DFT results

pyrite-type PdAs2
functional: DFT (r2SCAN)
density: 7.774 g/cm³
mean distance to the nearest neighbour: 2.454 Å
lattice constant a: 6.027 Å
mean distance from As to its nearest neighbour: 2.423 Å
measured: density = 7.935 g/cm³ (pyrite, 298 K), a = 5.98 Å (pyrite)